Calculated properties

* BN (F-43m), interstitial H, charge 0, spin 1/2, about C3v symmetry, nucleus: B with 4 N at 1.56 to 1.58 Å, 2.59 Å from the atom with the most spin, mean of 6 alike: HSE06 hybrid DFT quadrupole coupling eQVzz/h of ¹¹B -0.12 MHz, net spin on the atom (in its Voronoi cell) 0.008 electrons, net s spin on the atom (in its PAW sphere) 0.001 electrons, net p spin on the atom (in its PAW sphere) 0.004 electrons